Calculated properties

Ge7Si (space group Pmm2), +3% biaxial strain in the (100) plane, other dimensions held by DFT-HSE06 -> calculated E_gap 0.3 eV
orthorhombic O5 Ta1 W1 (space group Amm2) by PBE+rVV10L -> calculated E_gap 0.0 eV
WVS4 (space group P-6m2), -3% biaxial strain in the (0001) plane, other dimensions held by PBE+D3(BJ) -> calculated E_gap 0.0 eV
cubic lanthanum aluminate, +3% [111] uniaxial strain by DFT (LDA) -> calculated E_gap 3.4 eV [experimental value: unstrained LaAlO3 (perovskite, R-3c): band gap 5.6 eV]